Computed values

DFT (LDA) gives a sheet of Sb4SeTe5 (C2/m) (2 layers) a cleavage energy E_cl of 0.36 J/m². DFT (PBEsol) gives Ag replacing Cu (AgCu) in LaCuGa₃ (I4mm, #107) (1 in 5) a near-Fermi-level density of states (DOS, window half-width ≈ 0.4 eV) of 0.322 states/eV per atom. DFT (PBEsol) gives a (010)-oriented Al₆P₂As₃Sb surface (Cm, #8) (12.1 Å film) an electron affinity χ of 3.90 eV. vdW-DF predicts that In₂Ga₂AsPSb₂ (Cm, #8) has a near-Fermi-level density of states (DOS, window half-width ≈ 0.4 eV) of 0.079 states/eV per atom. DFT (PBE) predicts that RuOs3 (Imm2) has a density of 19.71 g/cm^3, a mean nearest-neighbour distance of 2.678 Å, an a of 2.746 Å, a b of 8.665 Å, a c of 4.757 Å and an average distance from Os to its 12 nearest neighbors of 2.715 Å. MACE-MPA-0 (machine-learned potential) predicts that the (110) surface of MgIn (P4/mmm) (13.9 Å film) has a γ_surf of 0.51 J/m². PBE+D3(BJ) predicts that an atomically thin sheet of 2H-WSSe (P6₃mc, #186) (1 layer) (remark: doubtful) has an electron affinity χ of 3.24 eV. DFT (PBEsol) gives the (110) surface of rock-salt TiC (Fm-3m) (6.1 Å film) a near-Fermi-level density of states (DOS, window half-width ≈ 0.2 eV) of 0.222 states/eV per atom. PBE+D3(BJ) predicts that a neutral vacancy on the W sublattice (VW) (site 1 of 3) in NbW₃S₂Se₆ (P1, #1) (24-atom cell) has an avg. 1NN radial relaxation around the defect (+ outward, − inward) of 0.015 Å and a max. displacement of host atoms of 0.401 Å. PET-MAD-S 1.6 (machine-learned potential) gives a (100)-oriented RbLiS surface (P4/nmm, #129) (6.5 Å film) a γ_surf of 0.44 J/m². PBE+rVV10L gives C replacing N (CN) in rock-salt TiN (1 in 16) a near-Fermi-level density of states (DOS, window half-width ≈ 0.4 eV) of 0.407 states/eV per atom. DFT (PBE) gives the (110) surface of CoNiSi2 (P4/mmm) (7.8 Å film) (remark: doubtful: it includes the strain energy of another functional's geometry) a γ_surf of 0.67 J/m². LAK gives ordered Hf₁.₅Ti₁.₅N₂ (R32, #155) a near-Fermi-level density of states (DOS, window half-width ≈ 0.4 eV) of 0.435 states/eV per atom. DFT (PBE) gives ordered Hf₀.₂₅Ti₀.₇₅Si₂ (C222, #21) a near-Fermi-level density of states (DOS, window half-width ≈ 0.4 eV) of 0.349 states/eV per atom and a ΔH_mix relative to TiSi₂ (Fddd) and HfSi₂ (Fddd) of 13.62 meV/atom. DFT (PBE) predicts that CsK₃Ag₂Bi₂ (Pm, #6) (remark: doubtful) has an average electronic part of the relative permittivity of 8.436 and a mean long-wavelength refractive index of 2.905. PBE0@PBE gives a (010)-oriented Ga₃P₂As surface (Cm, #8) (11.7 Å film) an E_vac − E_VBM of 5.90 eV. PBE+D2 gives B2 CoAl (Pm3̄m, #221) a near-Fermi-level density of states (DOS, window half-width ≈ 0.2 eV) of 0.443 states/eV per atom and a mean magnitude of the group velocity on the Fermi surface of 3.041 10⁵ m/s. DFT (PBE) gives a (111)-oriented K₂WCl₆ surface (Fm3̄m, #225) (5.8 Å film) a γ_surf of 0.06 J/m². DFT (LDA) gives a (110)-oriented MnCoNi₂ surface (Pmmm, #47) (3.9 Å film) (remark: not the ground state; doubtful) a near-Fermi-level density of states (DOS, window half-width ≈ 0.2 eV) of 1.556 states/eV per atom, a spin polarization near E_F of -36.66 % and a largest on-site spin moment of 3.010 μB. DFT (LDA) gives a (112̄0)-oriented ordered PbTe₀.₅S₀.₅ surface (R3̄m, #166) (8.7 Å film) (remark: doubtful: it includes the strain energy of another functional's geometry) a γ_surf of 0.43 J/m². optB88-vdW predicts that a neutral vacancy on the Nb sublattice (VNb) in a sheet of NbS₂ (36-atom cell, S-rich) (remark: doubtful: it includes the strain energy of another functional's geometry) has a formation enthalpy of 2.21 eV. SevenNet-0 (machine-learned potential) gives MnCoB2 (Pmn21) a minimum optical phonon frequency ω_min at the Γ point (imaginary modes negative) of 152.4 cm^-1. rev-vdW-DF2 predicts that SnGe3Se2Te2 (R3m) has an a of 4.158 Å and a c of 42.38 Å. DFT (PBE) gives ordered GaTe₀.₅S₀.₅ (Pmn2₁, #31) a heat of formation of -0.39 eV/atom.